[non-SCC DFTB (tight binding)] w-BN, under uniaxial strain of +1.5% in the [11-20] direction: elastic strain energy = 2.891 meV/atom, uniaxial stress (+ tensile, − compressive) = 9.461 GPa
[Vashishta (force field)] SiC (space group P3m1), +3.38% shear, axes [0001] and [1-100]: elastic strain energy = 4.546 meV/atom, shear stress = 4.128 GPa
[PBE] ordered Ga0.5Al1.5O3 (space group R3), under uniaxial strain of -2% in the [0001] direction: elastic strain energy = 4.423 meV/atom, uniaxial stress (+ tensile, − compressive) = -7.487 GPa
[MACE-MPA-0 (machine-learned potential)] Fe2Co2N (space group P4/mmm), +1.6% (001) biaxial strain: elastic strain energy = 5.032 meV/atom, mean biaxial stress (tension positive) = 4.722 GPa
[LDA] RuCu3Al8 (space group C222), +2% (010) biaxial strain (remark: doubtful): elastic strain energy = 5.332 meV/atom
[PBEsol] A7 Sb, under uniaxial strain of -1% in the [11-20] direction: elastic strain energy = 0.644 meV/atom, uniaxial stress (+ tensile, − compressive) = -0.582 GPa
[PET-OMat-S (machine-learned potential)] Hf2Zr2C3N (space group R-3m), +1% biaxial strain in the (0001) plane, other dimensions held: elastic strain energy = 4.376 meV/atom, mean biaxial stress (tension positive) = 5.421 GPa
[PBE] La2O2Te (space group I4/mmm), -1% (001) biaxial strain: elastic strain energy = 2.368 meV/atom, mean biaxial stress (tension positive) = -1.607 GPa
[PET-OMat-S (machine-learned potential)] Hf4NbN5 (space group I4/mmm), +1.5% (001) biaxial strain: elastic strain energy = 9.026 meV/atom, mean biaxial stress (tension positive) = 8.054 GPa
[EAM (force field)] AgCuAl2 (space group P-6m2), -0.5% (0001) biaxial strain (remark: doubtful: it relaxed to a cell whose proportions differ from the given one's by over 8%): elastic strain energy = 0.476 meV/atom, mean biaxial stress (tension positive) = -0.987 GPa
[PBEsol] ordered W0.75Mo0.25O3 (space group P4/mmm), +3.38% shear, axes [100] and [001]: elastic strain energy = 3.328 meV/atom, shear stress = 2.293 GPa
[LDA] Hf2ZrSSe5 (space group P3m1), -1.6% (0001) biaxial strain: elastic strain energy = 4.939 meV/atom, mean biaxial stress (tension positive) = -2.200 GPa